DFT results

Within ωB97X-D3(BJ), gaseous NbF4(NHtBu) (name: (tert-butylamido)tetrafluoroniobium) is found to have a Hirshfeld charge on the Nb atom of 1.05 e, a least positive Hirshfeld charge on one F atom of -0.27 e, a most positive Hirshfeld charge on one F atom of -0.25 e and a Hirshfeld charge on the tert-butylamido ligand of -0.02 e.